| formula | symmetry | case | functional | result |
|---|---|---|---|---|
| rutile (TiO2) | - | -1.5% biaxial strain in the (001) plane | GFN1-xTB (tight binding) | lowest optical phonon at the zone centre (negative if imaginary) -181.1 cm⁻¹ |
| AlGaSeO6 | P-42_1m | - | PET-MAD-S 1.6 (machine-learned potential) | lowest optical phonon at the zone centre (negative if imaginary) 151.8 cm⁻¹ |
| Zn2HgCdS4 | P3m1 | - | SevenNet-0 (machine-learned potential) | lowest optical phonon at the zone centre (negative if imaginary) 31.77 cm⁻¹ |
| NbLuO4 | Cmmm | - | DFT-PBE | lowest optical phonon at the zone centre (negative if imaginary) -183.5 cm⁻¹ |
| Na2Mg3P2S | P4/mmm | - | DFT-r2SCAN | lowest optical phonon at the zone centre (negative if imaginary) 96.52 cm⁻¹ |
| MgZn2O3 | I-4m2 | +0.5% biaxial strain in the (100) plane | DFT-PBEsol | lowest optical phonon at the zone centre (negative if imaginary) 114.8 cm⁻¹; mean electronic relative permittivity 4.235; long-wavelength refractive index (mean over directions) 2.058 |
| marcasite-type RuP2 | - | +2% uniaxial strain along [100] | DFT (LDA) | lowest optical phonon at the zone centre (negative if imaginary) 190.4 cm⁻¹ |
| NiPt2Pd | Pmmm | - | EAM (force field) | lowest optical phonon at the zone centre (negative if imaginary) 72.31 cm⁻¹ |
| Mn3Fe3GaBi | P-6m2 | - | PET-OMat-S (machine-learned potential) | lowest optical phonon at the zone centre (negative if imaginary) 83.54 cm⁻¹ |
| ScLaO3 | Pmm2 | - | MACE-MPA-0 (machine-learned potential) | lowest optical phonon at the zone centre (negative if imaginary) 107.2 cm⁻¹ |
| ordered Hg0.5Zn0.5S | P3m1 | - | Stillinger-Weber (force field) | lowest optical phonon at the zone centre (negative if imaginary) 74.52 cm⁻¹ |
| InS | R3m | on the lattice of InSe | PET-MAD-S 1.6+D3(BJ) (machine-learned potential) | lowest optical phonon at the zone centre (negative if imaginary) 40.55 cm⁻¹ |